Computed values

r²SCAN gives B<sub>2</sub>HfNi in Pnma, no. 62 a net magnetic moment μ of 0.00 μ_B/atom. PBE+U predicts that AsFeMnO<sub>5</sub> in C2/c, no. 15 has a net magnetic moment μ of 0.00 μ_B/atom. r²SCAN+rVV10 predicts that kieserite-type MgSeO<sub>4</sub>·H<sub>2</sub>O has a net magnetic moment μ of 0.00 μ_B/atom. PBE gives BeCZr in P6<sub>3</sub>/mmc, no. 194 a net magnetic moment μ of 0.00 μ_B/atom.